r2SCAN+rVV10 with independent particles and HSE06's gap, at long wavelengths gives Sc<sub>2</sub>CdS<sub>4</sub> in Fd-3m, No. 227 an IPA birefringence Δn(0) in the static limit of 0.000 and an index of refraction n(λ → ∞) at the independent-particle level of 2.50. r2SCAN with independent particles and HSE06's gap, at long wavelengths predicts that SnZnO<sub>2</sub> in P2<sub>1</sub>/c, No. 14 has an IPA birefringence Δn(0) in the static limit of 0.043 and an index of refraction n(λ → ∞) at the independent-particle level of 2.11. r2SCAN with independent particles and HSE06's gap, at long wavelengths gives Mg<sub>3</sub>As<sub>2</sub>I<sub>12</sub> in P2/m, No. 10 an IPA birefringence Δn(0) in the static limit of 0.148 and an index of refraction n(λ → ∞) at the independent-particle level of 2.32. r2SCAN+U with independent particles and r2SCAN+U's gap, at long wavelengths predicts that FeCuLu<sub>2</sub>O<sub>6</sub> in P2<sub>1</sub>/c, No. 14 has an IPA birefringence Δn(0) in the static limit of 1.405 and an index of refraction n(λ → ∞) at the independent-particle level of 3.78. r2SCAN with independent particles and HSE06's gap, at long wavelengths gives Cu<sub>2</sub>Ge<sub>2</sub>HI<sub>3</sub> in P3m1, No. 156 an IPA birefringence Δn(0) in the static limit of 0.199 and an index of refraction n(λ → ∞) at the independent-particle level of 2.65. r2SCAN+U with independent particles and r2SCAN+U's gap, at long wavelengths predicts that TcMnO<sub>3</sub> in Pnma, No. 62 has an IPA birefringence Δn(0) in the static limit of 0.360 and an index of refraction n(λ → ∞) at the independent-particle level of 2.88. r2SCAN with independent particles and HSE06's gap, at long wavelengths predicts that NbTaTl<sub>2</sub>O<sub>6</sub> in R3, No. 146 has an IPA birefringence Δn(0) in the static limit of 0.037 and an index of refraction n(λ → ∞) at the independent-particle level of 1.98. r2SCAN+U with independent particles and r2SCAN+U's gap, at long wavelengths predicts that TiV2O4 in Pnma has an IPA birefringence Δn(0) in the static limit of 0.234 and an index of refraction n(λ → ∞) at the independent-particle level of 2.48. r2SCAN+rVV10 with independent particles and HSE06's gap, at long wavelengths predicts that InS in P63mc has an IPA birefringence Δn(0) in the static limit of 0.156 and an index of refraction n(λ → ∞) at the independent-particle level of 2.57. r2SCAN with independent particles and HSE06's gap, at long wavelengths gives α-MoHg<sub>2</sub>O<sub>4</sub> in C2/c, No. 15 an IPA birefringence Δn(0) in the static limit of 0.464 and an index of refraction n(λ → ∞) at the independent-particle level of 2.47. r2SCAN+U with independent particles and r2SCAN+U's gap, at long wavelengths predicts that TiFe<sub>2</sub>MnO<sub>6</sub> in Pna2<sub>1</sub>, No. 33 has an IPA birefringence Δn(0) in the static limit of 0.189 and an index of refraction n(λ → ∞) at the independent-particle level of 2.38. r2SCAN+rVV10 with independent particles and HSE06's gap, at long wavelengths predicts that Zn<sub>3</sub>Mg<sub>2</sub>O<sub>8</sub>H<sub>8</sub>Br<sub>6</sub> in P-1, No. 2 has an IPA birefringence Δn(0) in the static limit of 1.363 and an index of refraction n(λ → ∞) at the independent-particle level of 2.22. an independent-particle absorption spectrum (r2SCAN+rVV10, shifted to HSE06's gap) gives BaTl<sub>4</sub>Se<sub>7</sub> in P4/mbm, No. 127 an IPA birefringence Δn(0) in the static limit of 0.483, a polarization anisotropy of the absorption onset of 0.26 eV, an index of refraction n(λ → ∞) at the independent-particle level of 3.42, a high-frequency dielectric constant ε<sub>∞</sub> in the independent-particle approximation of 11.70, a theoretical maximum solar cell efficiency for a film 50 nm thick of 13.7 % and a calculated offset of the absorption edge above E<sub>g</sub> of 0.37 eV. r2SCAN with independent particles and HSE06's gap, at long wavelengths predicts that Si<sub>3</sub>F<sub>10</sub> in P2<sub>1</sub>, No. 4 has an IPA birefringence Δn(0) in the static limit of 0.022 and an index of refraction n(λ → ∞) at the independent-particle level of 1.29. r2SCAN with independent particles and HSE06's gap, at long wavelengths predicts that Y<sub>4</sub>Si<sub>3</sub>H<sub>4</sub>Br<sub>4</sub>F<sub>10</sub> in P-1, No. 2 has an IPA birefringence Δn(0) in the static limit of 0.235 and an index of refraction n(λ → ∞) at the independent-particle level of 1.80. r2SCAN+U with independent particles and r2SCAN+U's gap, at long wavelengths predicts that CuScO3 in Pnma has an IPA birefringence Δn(0) in the static limit of 0.108 and an index of refraction n(λ → ∞) at the independent-particle level of 3.22.